Computed values

- sanbornite (BaSi$_{2}$O$_{5}$): PBEsol (remark: of the electrons alone, at long wavelengths) refractive index 1.68, birefringence 0.0332 [measured: refractive index = 1.617 (sanbornite (β, orthorhombic), at 589 nm, single value for biaxial crystal)]